Compound	Symmetry	Case	Theory	Remark	Peak traction (in rigid separation) [GPa]	Opening at the peak traction [Å]
cubic SiC	F4̄3m, cubic	brittle cleavage parallel to the (111) crystallographic plane, interlayer spacing 1.89 Å at the cut, Si termination on one face and C on the other	DFT-r2SCAN	not checked against measurements	57.8	0.51